{"compound": "electron-impact fragmentation of ZnFCl gas into the cation ZnCl⁺ and the atomic anion F⁻", "method": "B2GP-PLYP-D3(BJ)//ωB97X-D3(BJ)", "remark": "not checked against measurements", "thermochemical threshold energy at 0 K [eV]": 10.68}
{"compound": "gas-phase dissociative ionization e⁻ + HtBu-amd → (CH3)3CNHC(CH2)NC(CH3)3⁺ (rearranged) + H + 2 e⁻", "system": "parent molecule: N,N'-di-tert-butylacetamidine", "method": "B2GP-PLYP-D3(BJ)//ωB97X-D3(BJ)", "remark": "this method's mean absolute error is over its lab check's limit", "thermochemical threshold energy at 0 K [eV]": 9.79}
{"compound": "process e⁻ + MoF₅(OH) → MoF₅⁻ + OH (DEA, gas phase)", "method": "B2GP-PLYP-D3(BJ)//ωB97X-D3(BJ)", "remark": "not checked against measurements", "thermochemical threshold energy at 0 K [eV]": -0.31}
{"compound": "gas-phase dissociative electron attachment e⁻ + Rh(acac)3 → Rh(acac)2⁻ + acac", "system": "acac: acetylacetonato", "method": "ωB97M-V//ωB97X-D3(BJ)", "remark": "not checked against measurements", "thermochemical threshold energy at 0 K [eV]": 1.41}
{"compound": "gas-phase dissociative electron attachment e⁻ + InH(NMe2) → InH + NMe2⁻", "method": "PBE0-D3(BJ)//ωB97X-D3(BJ)", "remark": "not checked against measurements", "thermochemical threshold energy at 0 K [eV]": 0.65}
{"compound": "gas-phase dipolar dissociation e⁻ + Sn(O₂CH) → Sn⁺ + O₂CH⁻ + e⁻", "method": "ωB97M-V//ωB97X-D3(BJ)", "remark": "not checked against measurements", "thermochemical threshold energy at 0 K [eV]": 7.69}
{"compound": "gas-phase dissociative electron attachment e⁻ + Ta(NEt)I3 → TaI3⁻ + NEt", "method": "ωB97M-V//ωB97X-D3(BJ)", "remark": "not checked against measurements; the double hybrid and the other functionals disagree", "thermochemical threshold energy at 0 K [eV]": 4.12}
{"compound": "SbOF₂⁻ + F dissociation channel of electron attachment to an isolated SbOF₃ molecule", "method": "B2GP-PLYP-D3(BJ)//ωB97X-D3(BJ)", "remark": "not checked against measurements", "thermochemical threshold energy at 0 K [eV]": -0.21}